According to PET-MAD-S 1.6 (machine-learned potential), cubic Fr<sub>2</sub>TeCl<sub>6</sub> [Fm-3m, cubic] has a heat of formation of -1.55 eV atom⁻¹.
According to BLYP, monoclinic Sc<sub>2</sub>IrNi<sub>2</sub>Pt [C2/m, monoclinic] (remark: doubtful: it includes the strain energy of another functional's geometry) has a heat of formation of -0.79 eV atom⁻¹.
According to DFT-r2SCAN, monoclinic Ca<sub>3</sub>Hg<sub>2</sub>As<sub>3</sub>P [Cm, monoclinic] has a heat of formation of -0.83 eV atom⁻¹.
According to DFT-PBEsol, hexagonal MgNi<sub>6</sub>As<sub>4</sub> [P-6m2, hexagonal] has a heat of formation of -0.35 eV atom⁻¹.